Calculated properties

Formula & Space group & Method & MFP below which phonons contribute 50% of κ_lat at 300 K (HSE06, BTE) [nm] & Four-phonon contribution to the total scattering rate of heat-carrying phonons at 300 K (HSE06) [%] \\
\hline
Li₂CuSb & Cmcm, no. 63 & HSE06 hybrid DFT & 22.2 & 11 \\